Mo3VTe8 (Pmm2) by rVV10 -> density of states within about 0.4 eV of the Fermi energy 0.397 states/eV per atom, spin polarization near the Fermi level -11.88 %, maximum local spin moment 0.699 μ_B
SrCaNiZn (R3m), neutral calcium on the zinc site, 28-atom cell by hybrid DFT (HSE06) -> density of states within about 0.4 eV of the Fermi energy 0.542 states/eV per atom
CuMnO2F2 (Cmmm) by r2SCAN+rVV10 -> density of states within about 0.4 eV of the Fermi energy 0.331 states/eV per atom, spin polarization near the Fermi level 81.92 %, maximum local spin moment 3.094 μ_B
Ni2Si3 (P63/mmc) by rSCAN -> density of states within about 0.4 eV of the Fermi energy 0.272 states/eV per atom
Y2RuCo (P4/mmm), nickel at the ruthenium position, 1 in 8 by hybrid DFT (HSE06) -> density of states within about 0.4 eV of the Fermi energy 0.385 states/eV per atom
Zr5Ru (C2/m) by DFT-PBEsol -> density of states within about 0.4 eV of the Fermi energy 1.151 states/eV per atom
Sc2TeSe (R-3m) by DFT (LDA) -> density of states within about 0.4 eV of the Fermi energy 0.598 states/eV per atom
L10 CoPt (P4/mmm), Sn substituting for Pt, 1 in 16 by DFT-PBEsol -> density of states within about 0.4 eV of the Fermi energy 1.185 states/eV per atom, spin polarization near the Fermi level -56.54 %, net magnetic moment of the simulation cell (spin only) 33.76 μ_B, maximum local spin moment 1.847 μ_B
TiCr5Si2 (P-4m2) by MS1 -> density of states within about 0.4 eV of the Fermi energy 0.600 states/eV per atom
ZrIrNiAl (F-43m) by rMS-RPBEl -> density of states within about 0.4 eV of the Fermi energy 0.654 states/eV per atom
PtNiAl3 (P3m1) by optB88-vdW -> density of states within about 0.4 eV of the Fermi energy 0.231 states/eV per atom
Ru2NiAg (Cmmm), copper at the silver position, 1 in 9 by r2SCAN+rVV10 -> density of states within about 0.4 eV of the Fermi energy 1.308 states/eV per atom
Ag3In5Sn (Cm), neutral silver on the indium site (site 3 of 5), 27-atom cell by DFT (LDA) -> density of states within about 0.4 eV of the Fermi energy 0.398 states/eV per atom
GeSi2C2Sn (P63mc), neutral tin on the silicon site (3-fold site), 36-atom cell by DFT (r2SCAN) -> density of states within about 0.4 eV of the Fermi energy 0.121 states/eV per atom
Sc5Co2Ag (Fmmm), palladium at the silver position, 1 in 4 by DFT (r2SCAN) -> density of states within about 0.4 eV of the Fermi energy 0.935 states/eV per atom
Sr2Pd3CuSb4 (P-4m2) by DFT (LDA) -> density of states within about 0.4 eV of the Fermi energy 0.398 states/eV per atom